DFT results

We ran HSE on Al3N2P [P3m1] (+1.5% shear strain between [0001] and [11-20]) and found that its electronic DOS in a window of about ±0.4 eV centered on the Fermi energy is 0.022 states/eV per atom, its total energy per atom referenced to zero strain is 0.626 meV per atom and its shearing stress (τ) is 1.012 GPa.